formula	space group	system	theory	result
CrPd2Ni3P3	Amm2	-	SevenNet-l3i5 (machine-learned potential)	compression modulus 196 GPa
Rb2NaRhH6	P-3m1	-	BLYP	compression modulus 11 GPa
delafossite CuGaO2	R-3m	-	LDA	lowest optical phonon frequency at Γ (imaginary shown as negative) 131.7 cm⁻¹
CdB2SiO6	R-3	on the lattice of CdB2GeO6	GAM	calculated Eg^dir 4.150 eV
VTiCN	R3m	P = 7.5 GPa	r²SCAN	volume 9.0 Å³/atom
PbSnSSe	R3m	(0001) plane strained biaxially by +0.8%	r²SCAN	relative change in the (0001) interplanar spacing -0.764 %
tantalum disulfide (TaS2)	R-3m	-2.4% [1-100] uniaxial strain	HSE06+D3(BJ)	lowest optical phonon frequency at Γ (imaginary shown as negative) 238.6 cm⁻¹
NiAu5Pd2	C222	-	GGA-PBEsol	compression modulus 187 GPa